Simulation summary

AlB3P4 (P-6m2) / PET-OMat-S+D3(BJ) (machine-learned potential) / formation energy from the elements 0.47 eV per atom
SnC3O8 (C2/m, No. 12) / SCAN (remark: doubtful: it includes the strain energy of another functional's geometry) / formation energy from the elements 0.20 eV per atom
Zr2CN (Fmmm, No. 69) / SCAN (remark: doubtful: it includes the strain energy of another functional's geometry) / formation energy from the elements -1.58 eV per atom
Ru3Co2 (P-3m1, No. 164) / MACE-MPA-0 (machine-learned potential) / formation energy from the elements 0.55 eV per atom